First-principles data

Crystal & Symmetry & Case & Theory & Remark & ⁶⁷Zn A-tensor principal value closest to zero [MHz] & Zinc-67 hyperfine interaction along the principal axis of intermediate coupling strength [MHz] & ⁶⁷Zn HFC tensor eigenvalue of greatest magnitude [MHz] \\
\hline
IGZO (InGaZnO$_{4}$) & P2/m & tin–vacancy defect pair (Sn$_{In}$–v$_{Zn}$), Ga and Zn ordered in rows, charge 0, spin 1/2, on the In site with 6 O at a mean 2.19 Å, about C1 symmetry, nucleus: Zn with 4 O at 1.97 to 1.99 Å, 1.99 Å from the atom with the most spin & hybrid DFT (HSE06) & this charge is never the stable one; the isotropic part lacks core polarization & -14.4 & -14.7 & -17.9 \\
wurtzite ZnO & P63mc & Mg on Zn's site next to a vacancy of Zn, charge -1, spin 1/2, about Cs symmetry, nucleus: Zn with 4 O at 1.96 to 1.98 Å, 3.55 Å from the atom with the most spin & hybrid DFT (HSE06) & the isotropic part lacks core polarization & -1.55 & -1.75 & -1.95 \\